Computed values

r2SCAN on HSE06 geometries gives the point defect Cd_Ga in monoclinic Ga2O3 (charge +1, spin 1, on the Ga site with 6 O at a mean 2.00 Å, about Cs symmetry, nucleus: Ga with 6 O at 1.93 to 2.04 Å, 2.01 Å from the atom with the most spin, mean of 2 alike) (remark: the isotropic part lacks core polarization; in a test radical the isotropic part was over 25% off the all-electron value) an isotropic hf interaction constant a of ⁶⁹Ga of -26.3 MHz and a Ga-69 dipolar hyperfine constant A_dip (A∥ = A_iso + 2A_dip) of 0.17 MHz. DFT-r2SCAN gives an O atom (neighbours Ga at 1.87 Å (which has 4 O), In at 2.15 Å (6 O), In at 2.16 Å (4 O); 2.44 Å from the defect) at interstitial H (charge -1; as H on metal; nearest metals Ga at 1.8 Å, In at 1.9 Å, Ga at 2.6 Å, In at 2.8 Å and Zn at 3.5 Å) in amorphous phase of InGaZnO4 (3 K/ps quench) (remark: not checked against measurements; a learned potential made the glass; usually not the lowest form at this charge; includes a lasting rearrangement of the glass; without the cell's charged background, about 0.2 eV higher per unit of positive charge; with the core hole its sign may differ) an O 1s BE shift (initial state only) vs. mean O BE of the defect-free film of -0.49 eV and an O 1s BE shift (initial state only, same atom, defective minus pristine) of -0.55 eV. DFT-r2SCAN gives the point defect Bi_Ta in Ta3N5 [Cmcm] (substitutional on Wyckoff letter c (multiplicity 4), nitrogen coordination number 6, mean neighbour distance 2.08 Å) a net atomic charge of Bi from Bader analysis, defect charge state +4 of 1.69 e, a net atomic charge of Bi from Bader analysis, defect charge state 0 of 2.29 e and a net atomic charge of Bi from Bader analysis, defect charge state -2 of 1.86 e. ωB97M-V//ωB97X-D3(BJ) predicts that gaseous BBr3(NHMe2) (name: tribromo(dimethylamine)boron) (remark: not checked against measurements) has a vertical ionization energy of 9.42 eV, an AIE of 8.94 eV, an EA (adiabatic, anion made up of loosely associated fragments) of 0.38 eV and a VDE of the anion (dissociated into weakly bound fragments) of 2.97 eV. DFT-HSE06 predicts that the point defect Ta_i in cristobalite-like GeSe2 [I-42d] (remark: a lower state may be missing; a charge may not be stable; a further charge may be stable; this method missed its lab check) has a maximum stable charge state, q_max of 3 e and a lowest charge state that is stable of -3 e. DFT-r2SCAN gives H interstitial in amorphous Sn-Zn-O (Sn:Zn = 1:1) (one H–Zn bond (1.65 Å) and one H–Sn bond (2.06 Å), first O neighbour of H at 2.40 Å, defect in the -1 charge state) (remark: a learned potential made the glass; this method's wavenumbers just missed their lab check) a highest-frequency H vibrational mode (harmonic) of 1555 1/cm and a Q_B(H) of -0.47 e. HISS gives the point defect Re_Al in wurtzite AlN [P63mc] (N↑ − N↓ equivalent to 2 μB at q = +2 and 1 μB at q = +1) (remark: such values missed their lab check) a relaxation energy in charge state +2, from the equilibrium geometry of charge state +1 of 0.79 eV, a Huang–Rhys factor on the q = +2 potential energy surface, starting from the q = +1 structure of 20, a ħΩ (charge +2, +2/+1 configuration coordinate) of 33 meV, a relaxation energy in charge state +1, from the equilibrium geometry of charge state +2 of 0.81 eV, a Huang–Rhys factor on the q = +1 potential energy surface, starting from the q = +2 structure of 20 and a ħΩ (charge +1, +2/+1 configuration coordinate) of 33 meV. r2SCAN+rVV10 predicts that a near-interface Si-O bond (regular, non-defective) in the SiO2/Si0.5Ge0.5(001) stack, Si0.5Ge0.5 strained to Si (0.8 Å into the amorphous SiO2 from interface 1, total charge 0, reaction: among the atoms of Si-O + H2O, a step that breaks O-H and forms Si-O, Si-O and O-H) (remark: one path at one site in one model; a more direct path may be much lower; not checked against measurements) has an E_a,fwd of 2.16 eV and a backward barrier of 0.83 eV.